Simulation summary

PBEsol+DMFT gives WV2IrO8 (space group Imm2) a largest persistent d-electron local moment in the paramagnet of 1.898 μB and an instantaneous d-shell moment (maximum over sites) of 2.203 μB.
PBEsol+DMFT predicts that a Cu substitutional on Zn (CuZn) in ordered Cd0.5Zn0.5S0.75Se0.25 (space group Fmm2, No. 42) (25% Cu) has a largest persistent d-electron local moment in the paramagnet of 0.009 μB and an instantaneous d-shell moment (maximum over sites) of 0.224 μB.